Task: estimate the SCAN+rVV10 result for TaLaN2S in No. 99.
Answer: formation energy -1.74 eV per atom

Task: estimate the r2SCAN+rVV10 result for ZnMg3S3Te in No. 160.
Answer: formation energy -1.31 eV per atom

Q: What does optB88-vdW give for NaRbH2 in No. 38 (remark: doubtful: the cell isn't fully relaxed)?
A: The formation energy is -0.07 eV per atom.

Task: estimate the GGA-PBEsol result for MnZr3O in No. 221.
Answer: formation energy -1.04 eV per atom

Q: What does r²SCAN give for Ga2La2O2Se3S in No. 26?
A: The formation energy is -2.06 eV per atom.

Task: estimate the PBEsol+D3(BJ) result for CdSnSTe in Pmm2 (remark: doubtful: it includes the strain energy of another functional's geometry).
Answer: formation energy -0.35 eV per atom

Task: estimate the LDA result for Sc2CuAgSn2S6 in Cm (remark: doubtful: it includes the strain energy of another functional's geometry).
Answer: formation energy -1.05 eV per atom

Q: What does OFR2 give for ZnIn2Hf in No. 119?
A: The formation energy is -0.07 eV per atom.

Q: What does LDA give for Sn2VS3Se3 in No. 146 (remark: doubtful: it includes the strain energy of another functional's geometry)?
A: The formation energy is -0.51 eV per atom.

Task: estimate the RPA@r2SCAN result for La2B3C in Imm2.
Answer: formation energy -0.18 eV per atom

Task: estimate the PBEsol+D3(BJ) result for ZnMg3STe3 in No. 160.
Answer: formation energy -0.75 eV per atom

Task: estimate the PET-MAD-S 1.6 (machine-learned potential) result for AcCsTeSe in No. 160.
Answer: formation energy -1.90 eV per atom